Calculated properties

At the r2SCAN+U level, a (011̄2)-oriented Mg₃MoO₆ surface (#148) shows a surface energy of 1.10 J m⁻².